Computed values

Compound, Symmetry, System, Method, Result
cubic TbBi (terbium bismuthide), "Fm-3m, cubic", -, "r²SCAN, with independent particles", film k at 193 nm 2.15; film refractive index at 193 nm 1.71
orthorhombic Ba2Si5N8, "Pmn21, orthorhombic", -, r2SCAN, magnetic moment per atom 0.00 Bohr magnetons per atom
orthorhombic KTb2CuTe4, "Cmcm, orthorhombic", -, r2SCAN, density ρ 6.12 g/cc; formation energy with respect to competing phases 5 meV per atom
monoclinic K2Ga(CO3)(PO4), "P21/m, monoclinic", -, r2SCAN, E_form -2.12 eV/atom
S2N2, P21/c, -, HSE06, calculated electronic band gap 3.57 eV
monoclinic KScGe2O6, "C2/c, monoclinic", -, HSE06, magnetic moment per atom 0.00 Bohr magnetons per atom
CsEr2Ag3Te5, Cmcm, -, HSEsol, density ρ 7.19 g/cc; formation energy with respect to competing phases -19 meV per atom
rhombohedral Sc6Mg3O, "R-3m, rhombohedral", (10-11) surface plane, r2SCAN, surface energy 0.97 J/m2